TiSi2 (Cmcm), B migration by the interstitial mechanism, on the way B takes a site of Si and pushes that atom out | r2SCAN (remark: not checked against measurements; one hop wasn't confirmed by a DFT saddle, so a barrier may be higher; reaching this path from the most stable site may cost more) | migration barrier for diffusion within the (010) plane (without zero-point energy) 1.52 eV | migration barrier for diffusion within the (010) plane (with zero-point energy) 1.47 eV